When a pair made of Zr at the Si position and the O self-interstitial in quartz (silicon dioxide) (space group P3221, no. 154) is calculated with PBE0, the association energy for Zr_{Si}^{0} + O_{i}^{+} → (Zr_{Si}–O_{i})^{+} (positive means attraction) is 0.88 eV, the association energy for Zr_{Si}^{0} + O_{i}^{0} → (Zr_{Si}–O_{i})^{0} (positive means attraction) is 0.40 eV, the association energy for Zr_{Si}^{0} + O_{i}^{-} → (Zr_{Si}–O_{i})^{-} (positive means attraction) is 0.84 eV and the association energy for Zr_{Si}^{0} + O_{i}^{2-} → (Zr_{Si}–O_{i})^{2-} (positive means attraction) is 1.14 eV.
When interstitial O in ScNbO4 (space group Pnc2) is calculated with r²SCAN with HSE06 band edges, the number of unpaired electrons in the +3 charge state is 1, the number of unpaired electrons in the +2 charge state is 0.00, the number of unpaired electrons in the 0 charge state is 0.00 and the number of unpaired electrons in the -2 charge state is 0.00.
We ran r2SCAN on a dilute Rh impurity in cubic titanium trialuminide (remark: it replaces Al; with a chemical potential of -0.22 eV for the replaced atom) and found that its enthalpy of dissolution of the solute from its elemental form is -2.60 eV.
When the (001) orthorhombic MnBaRbO4 surface (space group Pnma, no. 62) (terminated by Ba over 2 O) is calculated with r²SCAN+U, the surface energy γ is 0.52 J/m2.
When the (102) tetragonal PtNi3 surface (space group P4/mmm, no. 123) (terminated by PtNi3 over PtNi3) is calculated with r2SCAN, the azimuthally averaged tensile surface stress is 2.1 N/m.
We ran HSE06 on the (101) tetragonal Bi2Ni2ZrMg surface (space group I-42d, no. 122) (terminated by MgBi over Ni, from the bulk band edges) and found that its electron affinity is 3.63 eV.
When the (01-12) rhombohedral MgCsH3 surface (space group R-3m, no. 166) (terminated by a half-occupied layer of H over Cs) is calculated with r2SCAN, the height of occupied surface states above the valence-band maximum (VBM) is 0.11 eV and the azimuthally averaged tensile surface stress is 0.1 N/m.
When S on As's site in orthorhombic SiAs2 (space group Pbam) (site 4h at 0.05 0.89 0.5, in the growth that favours it most) is calculated with r²SCAN+rVV10 with HSE06 band edges (remark: further charges may be stable), the formation energy at the VBM for charge state +1 is 0.31 eV and the formation energy at the VBM for charge state -1 is 3.04 eV.
When the (101) tetragonal ZnAgPtPd surface (space group P4mm, no. 99) (terminated by Ag over Pt and, on the other side, terminated by Pd over Zn) is calculated with r2SCAN, the averaged surface energy E_surf is 1.54 J/m2 and the average tensile surface stress (τ_11 + τ_22)/2 is 1.5 N/m.
When a pair made of N at the O position and Na at the Zn position in wurtzite zinc(II) oxide (space group P63mc, no. 186) is calculated with HSE06 (remark: N_O–Na_Zn(+4) may not be converged; the host may rearrange around N_O(+3); a level of Na_Zn may be missing), the association energy for E_F at the VBM (positive means attraction) is 3.14 eV.
When the (001) monoclinic Mn2Y2Si2C surface (space group C2/m, no. 12) (terminated by Si over Y) is calculated with r2SCAN, the work function φ is 3.62 eV.
When Cl at the O position in monoclinic ZrGe2O6 (space group C2/c, no. 15) (Wyckoff position 8f (0.13, 0.49, 0.95)) is calculated with r²SCAN with HSE06 band edges, the (+/−) transition level above the valence band is 4.02 eV and the (+/−) transition level below the conduction band is 2.03 eV.